Computed values

CH3CHOH* on Mo(110) with C5H5 preadsorbed at 2.3 nm⁻² (supercell area of 1.75 nm²) was studied in rev-vdW-DF2 (remark: this method missed its lab check on clean surfaces; the clean surface's cell may differ in width), where its change in adsorption energy relative to the clean surface (positive = weaker binding) equals 0.17 eV. ScCl3 adsorbed on Al/Sc-terminated Al3Sc(111) precovered with 5.2 C2H5 per nm² (1.16 nm² cell) was studied in optB88-vdW//rev-vdW-DF2 (remark: the same calculation in rev-vdW-DF2 missed its lab check on clean surfaces; it binds differently on the clean surface), where its change in adsorption energy relative to the clean surface (positive = weaker binding) equals 1.68 eV. CO2 adsorbed on Ru(10-15) already carrying 14.8 O adatoms per square nanometre (supercell area of 1.35 nm²) was studied in rev-vdW-DF2 (remark: this method missed its lab check on clean surfaces; the search may have missed a lower arrangement of the layer; it binds differently on the clean surface), where its change in adsorption energy relative to the clean surface (positive = weaker binding) equals 0.96 eV. SiH3N(CH3)2 at the Si-terminated (111) surface of CoSi2 precovered by 3.4 acac per nm² (1.49 nm² cell, acac: acetylacetonate) was studied in r2SCAN+rVV10//rev-vdW-DF2 (remark: the same calculation in rev-vdW-DF2 missed its lab check on clean surfaces; the surface itself rearranges; the layer rearranges into a lower form than its reference; an adsorbed state may be short-lived; it may split as it lands; the layer has a lower arrangement that the search missed; the clean surface's cell may differ in width; it binds differently on the clean surface), where its change in adsorption energy relative to the clean surface (positive = weaker binding) equals 0.80 eV. Within rev-vdW-DF2, MoO2Cl2 adsorbed on Si-terminated tetragonal MoSi2(112) precovered with 6.5 CH3 per nm² (supercell area of 1.24 nm²) (remark: this method missed its lab check on clean surfaces; the surface itself rearranges; the layer rearranges into a higher form than its reference, and a lower one may exist; it may split as it lands; an adsorbed state may be short-lived; the layer has a lower arrangement that the search missed; may include a further rebuilding of the surface) is found to have a change in adsorption energy relative to the clean surface (positive = weaker binding) of 0.46 eV. Within rev-vdW-DF2, SiH3 adsorbed on Si-terminated tetragonal WSi2(112) precovered with 4.0 N(CH3)2 per nm² (supercell area of 1.24 nm²) (remark: this method missed its lab check on clean surfaces; an adsorbed state may be short-lived) is found to have a change in adsorption energy relative to the clean surface (positive = weaker binding) of 0.41 eV. N2O adsorbed on Ir(111) already carrying 9.7 O adatoms per square nanometre (supercell area of 1.03 nm²) was studied in rev-vdW-DF2 (remark: this method missed its lab check on clean surfaces; the search may have missed a lower arrangement of the layer; it binds differently on the clean surface), where its change in adsorption energy relative to the clean surface (positive = weaker binding) equals 0.34 eV. CH2CHCH2-precovered (5.2 nm⁻²), Si-terminated NiSi2(111) with adsorbed SiH3N(CH3)2 (supercell area of 1.15 nm²) was studied in r2SCAN+rVV10//rev-vdW-DF2 (remark: the same calculation in rev-vdW-DF2 missed its lab check on clean surfaces; the surface itself rearranges; the layer has a lower arrangement that the search missed; the search may have missed a lower arrangement of the layer; it binds differently on the clean surface), where its change in adsorption energy relative to the clean surface (positive = weaker binding) equals 0.53 eV.